Computed values

crystal & space group & system & functional & remark & result \\
\hline
Ti6Zn5CoN2 & Imma & far pair & vdW-DF3-opt2 & - & density of states within about 0.4 eV of the Fermi energy 0.775 states/eV per atom \\
Hf$_2$Si & I4/mcm, no. 140 & Ni at the Hf position, Ni doping level: 25% & PBEsol & - & density of states within about 0.4 eV of the Fermi energy 0.683 states/eV per atom \\
Hf$_5$ScN$_5$ & P-1, no. 2 & neutral Hf-site vacancy (site 3 of 3), 33 atoms per supercell & HSE06 & - & density of states within about 0.4 eV of the Fermi energy 0.248 states/eV per atom \\
Ca2Au3Bi & P6/mmm & Ti substituting for Ca (next to 12 Au and 2 Ca), 1 in 12 & PBEsol & doubtful & density of states within about 0.4 eV of the Fermi energy 0.380 states/eV per atom; cell spin magnetic moment 0.483 Bohr magnetons \\
fluorite-type Al$_2$Pt & Fm-3m, no. 225 & Cr at the Pt position, sublattice concentration 1/8 & r²SCAN & - & density of states within about 0.4 eV of the Fermi energy 0.420 states/eV per atom; spin polarisation near the Fermi level -8.35 %; cell spin magnetic moment 4.637 Bohr magnetons; largest atomic spin magnetic moment 3.797 Bohr magnetons \\
Co$_4$ZrMg & F-43m, no. 216 & neutral Co-site vacancy, 24 atoms per supercell & vdW-DF2 & - & density of states within about 0.4 eV of the Fermi energy 1.188 states/eV per atom; spin polarisation near the Fermi level -38.42 %; largest atomic spin magnetic moment 0.941 Bohr magnetons \\
AlSr & Cmcm, no. 63 & - & r2SCAN+SOC & - & density of states within about 0.4 eV of the Fermi energy 0.702 states/eV per atom \\
AlGaAu$_2$Ca & P4/nmm, no. 129 & - & AM05 & - & density of states within about 0.4 eV of the Fermi energy 0.410 states/eV per atom \\
CoTeS$_2$ & R-3m, no. 166 & - & PBEsol & - & density of states within about 0.4 eV of the Fermi energy 0.472 states/eV per atom \\
BaSi$_2$ & P6/mmm, no. 191 & Cs at the Ba position, Cs doping level: 12.5% & r2SCAN-L & - & density of states within about 0.4 eV of the Fermi energy 0.523 states/eV per atom \\
Ta$_4$GeSi & P4/mcc, no. 124 & - & BEEF-vdW & - & density of states within about 0.4 eV of the Fermi energy 0.592 states/eV per atom \\
InAu$_6$ & P4/mmm, no. 123 & - & vdW-DF3-opt2 & - & density of states within about 0.4 eV of the Fermi energy 0.333 states/eV per atom \\
AuNi$_4$Yb & F-43m, no. 216 & - & HSE06 & - & density of states within about 0.4 eV of the Fermi energy 0.584 states/eV per atom; spin polarisation near the Fermi level -69.87 %; largest atomic spin magnetic moment 0.693 Bohr magnetons \\
Pt2Pd8Bi & P-1 & - & HSE06 & - & density of states within about 0.4 eV of the Fermi energy 0.826 states/eV per atom \\
Sc3Pd2In4 & P-6 & neutral Sc-on-In antisite (9-fold site), 27-atom cell & LAK & - & density of states within about 0.4 eV of the Fermi energy 0.505 states/eV per atom \\
PtIn2 & Fm-3m & Rh substituting for In, 1 in 16 & vdW-DF3-opt2 & doubtful & density of states within about 0.4 eV of the Fermi energy 0.366 states/eV per atom \\